RbBaMoSCl4 in C2/m was studied in r²SCAN+U+rVV10, where its magnetic moment per atom equals 0.00 μB/atom.
Within r²SCAN+U+rVV10, MnThI6 in C2, no. 5 is found to have a magnetic moment per atom of 0.00 μB/atom.
Within DFT (r2SCAN), α-tantalum hemicarbide is found to have an incompressibility of 273 GPa.
Within r²SCAN+rVV10, Hg3Te2At2 in R-3m, no. 166 is found to have a magnetic moment per atom of 0.00 μB/atom.
GdBi2I4Br in P2_1/m, no. 11 was studied in r²SCAN+rVV10, where its computed VBM–CBM gap equals 1.08 eV.
Ra2FeMoO6 in Fm-3m, no. 225 was studied in DFT (r2SCAN), where its maximum local moment m_max equals 3.73 Bohr magnetons, its saturation magnetic polarisation J_s equals 0.34 T, its spin polarization ratio at the Fermi energy (absolute value) equals 100 % and its ferromagnetic stabilization energy relative to the lowest competing magnetic order equals 17 meV per magnetic atom.
Within DFT (r2SCAN), BNTe3 in P321, no. 150 is found to have a magnetic moment per atom of 0.00 μB/atom.
Within DFT (PBE), Cu2MgO2 in P-3m1 is found to have a magnetic moment per atom of 0.03 μB/atom.